* trigonal Au2In2Bi in P-3m1: MS2 (remark: doubtful: it includes the strain energy of another functional's geometry) formation energy -0.11 eV/atom
* orthorhombic PtNi6AgAl8 in Cmmm: DFT-r2SCAN (remark: doubtful: it includes the strain energy of another functional's geometry) formation energy -0.65 eV/atom
* BaCu in Pnma: AM05 (remark: doubtful: it includes the strain energy of another functional's geometry) formation energy 0.05 eV/atom
* Y3Ni2Ag3 in P-62m: OFR2 (remark: doubtful: it includes the strain energy of another functional's geometry) formation energy -0.34 eV/atom
* monoclinic PbSn4S5 in C2/m: DFT-PBEsol formation energy -0.47 eV/atom
* trigonal B6P3AsSb2 in P3m1: DFT-PBEsol formation energy 0.04 eV/atom
* Tl2NbBr6 in C2/m: MS-B86bl (remark: doubtful: it includes the strain energy of another functional's geometry) formation energy -0.80 eV/atom
* IBr3 in P-1: DFT-r2SCAN (remark: doubtful: it includes the strain energy of another functional's geometry) formation energy -0.25 eV/atom
* tetragonal V4Co5P5 in I-4: DFT-PBEsol formation energy -0.69 eV/atom
* Ta2Ni7 in C2/m: SevenNet-l3i5 (machine-learned potential) formation energy -0.30 eV/atom
* tetragonal RuAuCd2In2 in P4/mmm: r²SCAN+SOC (remark: doubtful: it includes the strain energy of another functional's geometry) formation energy -0.01 eV/atom
* monoclinic Li2N2C2SO in Pm: SevenNet-l3i5+D3(BJ) (machine-learned potential) formation energy -0.73 eV/atom
* HfZrTi4Mo2C6 in Pm: DFT-r2SCAN formation energy -0.67 eV/atom
* tetragonal Nb3In in P4/mmm: DFT-HSE06 formation energy -0.10 eV/atom
* hexagonal PdCuIn2 in P-6m2: RPA@r²SCAN formation energy -0.15 eV/atom
* monoclinic Tl4C2Te5Se in C2: DFT (LDA) (remark: doubtful: it includes the strain energy of another functional's geometry) formation energy 0.39 eV/atom
* tetragonal CoPd7 in I4/mmm: PET-OMat-S (machine-learned potential) formation energy 0.00 eV/atom
* orthorhombic Nb2Co2GeTi in Pmc2_1: DFT-r2SCAN formation energy -0.16 eV/atom
* orthorhombic KU2Se6 in Immm: MS-B86bl (remark: doubtful: it includes the strain energy of another functional's geometry) formation energy -0.94 eV/atom
* rhombohedral Mn3Fe2Co2 in R3m: DFT-PBEsol formation energy 0.03 eV/atom
* Na2CaMnP2O8 in P-3m1: DFT-r2SCAN formation energy -2.64 eV/atom
* rhombohedral CaTlInPbBr6 in R3: DFT-PBEsol formation energy -1.27 eV/atom
* trigonal Sc2CI2 in P-3m1: DFT (LDA) (remark: doubtful: it includes the strain energy of another functional's geometry) formation energy -1.20 eV/atom
* RbZnP in P-6m2: DFT-HSE06 formation energy -0.48 eV/atom